Mn diffusion along the Σ5 (210)[001] symmetric tilt grain boundary in fcc Cu by r²SCAN (remark: this method missed its lab check) → energy of Mn in the substitutional position above its ground-state configuration there 0.00 eV, energy of the Mn–vacancy complex on Cu sites above the most stable Mn configuration there 0.13 eV, energy of the Mn interstitial/interstitialcy relative to the lowest-energy Mn configuration there 0.19 eV